DFT results

According to r2SCAN+rVV10 with independent particles and HSE06's gap, at 420 nm, LaDyO2Cl2 (P4/nmm) (gap: HSE06, wavelength: 420, thickness: 500) (remark: 4f levels left out) has a refractive index at 420 nm (for photon energies below the direct gap) of 2.04 and a Δn at 420 nm (for hν < direct E_g) of 0.030.